We ran r2SCAN+D3(BJ) on a sheet of 1T-HfS2 in P-3m1 (1 layer) and found that its energy of formation is -1.82 eV/atom.
We ran GGA-PBEsol on monoclinic Ni4Zr3HfGe4 in No. 6 and found that its energy of formation is -0.85 eV/atom.